Computed values

According to PBE0-D3(BJ)/SMD//B3LYP-D4, the aqueous cleavage of the Ge-Ge bond of GeH(SiH3)2-GeH3 (a cluster model of SiGe) by OH⁻ (3 further explicit waters, etchant at 1 mol/L, direct path with no adduct) (remark: this method missed its lab check; ωB97M-V's barriers for Ge and SiGe are far above those from measured etch rates) has a ΔG‡(25 °C, largest rise from reactants or any earlier minimum) of 114.5 kJ mol⁻¹ and a per-bond log10 TST rate (rate in s⁻¹) for 1 M etchant at T = 25 °C of -7.3. According to ωB97M-V/SMD//B3LYP-D4, the aqueous-phase oxidation of Si(SiH3)2(OH)-GeH3 (a cluster representing SiGe) at the Si-Ge bond by the HO2⁻ ion (extra explicit H2O: 3, etchant: 1 mol/L, reaction type: multistep oxidation) (remark: this method missed its lab check; ωB97M-V's barriers for Ge and SiGe are far above those from measured etch rates) has a ΔG‡(25 °C, largest rise from reactants or any earlier minimum) of 22.6 kJ mol⁻¹ and a per-bond log10 TST rate (rate in s⁻¹) for 1 M etchant at T = 25 °C of 8.8. At the LC-ωPBE-D3(BJ)/SMD//B3LYP-D4 level, the aqueous cleavage of the Sn-O bond of Sn(OH)3-OSn(OH)2CH3 (a cluster model of a tin-oxo resist) by HCl (3 further explicit waters, etchant at 1 mol/L, its parts already together, a path on which the metal first binds the new group) (remark: this method missed its lab check; the metal has fewer neighbors than in many solids, so may react far more easily than its film; the metal may hold too few waters; ωB97M-V's barriers on metals are below measured ones; forms with a further bridge, which can be much lower, were left out) shows a ΔG‡(25 °C, largest rise from reactants or any earlier minimum) of 29.1 kJ mol⁻¹ and a log10 of the per-bond transition state theory rate in s⁻¹ at 25 °C with 1 M preformed etchant complex of 7.7. At the LC-ωPBE-D3(BJ)/SMD//B3LYP-D4 level, the aqueous cleavage of the Si-O bond of Si(OH)2(O⁻)-OSiH3 (a cluster model of SiO2 in an alkali) by HF2⁻ (3 further explicit waters, etchant at 1 mol/L, associative path) (remark: this method missed its lab check; continuum solvation is poor at so high a charge) shows a ΔG‡(25 °C, largest rise from reactants or any earlier minimum) of 64.4 kJ mol⁻¹ and a per-bond log10 TST rate (rate in s⁻¹) for 1 M etchant at T = 25 °C of 1.5. At the LC-ωPBE-D3(BJ)/SMD//B3LYP-D4 level, aqueous Si–N bond cleavage in Si(NH2)2F-NHSiH3 (Si3N4 cluster model) by H2O with the assistance of H2SO4 (3 more waters included explicitly, 1 mol dm⁻³ etchant with its components already associated, proceeds associatively) (remark: this method missed its lab check; probably overstates the barrier, as another protonated group would leave first; ωB97M-V's Si-N barriers are far below those from measured etch rates) shows a ΔG‡(25 °C, largest rise from reactants or any earlier minimum) of 74.1 kJ mol⁻¹ and a log10 of the per-bond transition state theory rate in s⁻¹ at 25 °C with 1 M preformed etchant complex of -0.2. According to r2SCAN-D4/SMD//B3LYP-D4, Ge-Si bond breaking by F⁻(aq) in SiGe modeled as a GeH(OH)2-SiH3 cluster (with 3 extra explicit water molecules and 1 M etchant, via an associative route) (remark: this method missed its lab check; ωB97M-V's barriers for Ge and SiGe are far above those from measured etch rates) has a ΔG‡(25 °C, largest rise from reactants or any earlier minimum) of 123.9 kJ mol⁻¹ and a per-bond log10 TST rate (rate in s⁻¹) for 1 M etchant at T = 25 °C of -8.9. At the PBE0-D3(BJ)/SMD//B3LYP-D4 level, the aqueous oxidation of the Si-H bond of Si(NH2)3-H (a cluster model of hydrogen-rich nitride or polysilazane) by H2O2 (alternative path (not the lowest found) via multi-step oxidation, 3 extra explicit waters, 1 M etchant) (remark: this method missed its lab check; the vibrations don't confirm a saddle) shows a ΔG‡(25 °C, largest rise from reactants or any earlier minimum) of 61.0 kJ mol⁻¹. According to ωB97M-V/C-PCM//B3LYP-D4, the aqueous GeF3-OSiH3 + HCl reaction (Ge–O cleavage, SiGe oxide cluster model) (3 more waters included explicitly, 1 mol dm⁻³ etchant with its components already associated, proceeds associatively) (remark: this method missed its lab check) has a ΔG‡(25 °C, largest rise from reactants or any earlier minimum) of 45.6 kJ mol⁻¹ and a log10 of the per-bond transition state theory rate in s⁻¹ at 25 °C with 1 M preformed etchant complex of 4.8. At the ωB97M-V/SMD//B3LYP-D4 level, the Ge(OH)2F-OSiH3 + HF2⁻ reaction (aqueous, Ge-O cleavage, SiGe oxide cluster model) (associative alternative to the lowest reaction path identified, at 1 M etchant with 3 more explicit waters) (remark: this method missed its lab check) shows a ΔG‡(25 °C, largest rise from reactants or any earlier minimum) of 31.4 kJ mol⁻¹. At the r2SCAN-D4/SMD//B3LYP-D4 level, the hydrolysis of the Si–N linkage of the Si(NH2)2-NH moiety in a ring-shaped silicon nitride model cluster, Si(NH2)2NH(SiH2NH)2, in water with H3O⁺ acting as the acid (associative alternative to the lowest reaction path identified, at 1 M etchant with 3 more explicit waters) (remark: this method missed its lab check; ωB97M-V's Si-N barriers are far below those from measured etch rates) shows a ΔG‡(25 °C, largest rise from reactants or any earlier minimum) of 29.5 kJ mol⁻¹. At the LC-ωPBE-D3(BJ)/SMD//B3LYP-D4 level, the aqueous cleavage of the Si-H bond of SiH(SiH3)2-H (a cluster model of silicon) by HF2⁻ (4 further explicit waters, etchant at 1 mol/L, associative path) (remark: this method missed its lab check) shows a ΔG‡(25 °C, largest rise from reactants or any earlier minimum) of 83.3 kJ mol⁻¹ and a per-bond log10 TST rate (rate in s⁻¹) for 1 M etchant at T = 25 °C of -1.8. According to PBE0-D3(BJ)/SMD//B3LYP-D4, the aqueous cleavage of the Si-Si bond of SiH2-SiH2 in the ring SiH2(SiH2)5 (a cluster model of amorphous silicon) by water (in pure water, 3 extra waters treated explicitly, direct reaction without adduct formation, not the most favorable pathway found) (remark: this method missed its lab check; rough, as a constrained structure stands in for a saddle) has a ΔG‡(25 °C, largest rise from reactants or any earlier minimum) of 134.4 kJ mol⁻¹. At the ωB97M-V/SMD//B3LYP-D4 level, the cleavage of the Al–O bond of the aluminum silicate cluster model Al(OH)2(H2O)-OSi(OH)3 by H2PO4⁻ in water (with 3 extra explicit water molecules and 1 M etchant, route where the new group first attaches to the metal) (remark: this method missed its lab check; the metal has fewer neighbors than in many solids, so may react far more easily than its film; the metal may hold too few waters; ωB97M-V's barriers on metals are below measured ones; forms with a further bridge, which can be much lower, were left out) shows a ΔG‡(25 °C, largest rise from reactants or any earlier minimum) of 43.1 kJ mol⁻¹ and a per-bond log10 TST rate (rate in s⁻¹) for 1 M etchant at T = 25 °C of 5.2. According to ωB97M-V/C-PCM//B3LYP-D4, the aqueous cleavage of the Si-O bond of Si(OH)F2-OSiH3 (a cluster model of SiO2) by HF with acetic acid (3 further explicit waters, etchant at 1 mol/L, its parts already together, associative path) (remark: this method missed its lab check) has a ΔG‡(25 °C, largest rise from reactants or any earlier minimum) of 50.6 kJ mol⁻¹ and a log10 of the per-bond transition state theory rate in s⁻¹ at 25 °C with 1 M preformed etchant complex of 3.9. At the r2SCAN-D4/SMD//B3LYP-D4 level, the aqueous cleavage of the Si-N bond of Si(NH2)F2-N(SiH3)2 (a cluster model of silicon nitride) by HF (3 further explicit waters, etchant at 1 mol/L, an alternative to the lowest path found, associative path) (remark: this method missed its lab check; ωB97M-V's Si-N barriers are far below those from measured etch rates) shows a ΔG‡(25 °C, largest rise from reactants or any earlier minimum) of 35.6 kJ mol⁻¹. At the r2SCAN-D4/SMD//B3LYP-D4 level, the aqueous cleavage of the Si-O bond of Si(CH(CH3)2)(OH)2-OSiH3 (a cluster model of a low-k film or a silane's monolayer) by HF with H3O⁺ (3 further explicit waters, etchant at 1 mol/L, its parts already together, associative path) (remark: this method missed its lab check) shows a ΔG‡(25 °C, largest rise from reactants or any earlier minimum) of 64.6 kJ mol⁻¹ and a log10 of the per-bond transition state theory rate in s⁻¹ at 25 °C with 1 M preformed etchant complex of 1.5.